Simulation summary

formula & space group & functional & remark & maximum zone-center phonon frequency (no LO-TO splitting) [cm^-1] \\
\hline
Zn$_{3}$GeN & Pm$\bar{3}$m & r²SCAN & without LO-TO splitting & 413 \\
YCu4Ag & F-43m & HSE06 & without LO-TO splitting & 258 \\
BaZrN$_{2}$ & I$\bar{4}$2d & PET-MAD-S 1.6 (machine-learned potential) & without LO-TO splitting & 773 \\
InGaSSe$_{2}$ & R3m & HSE06+D3 & without LO-TO splitting & 412 \\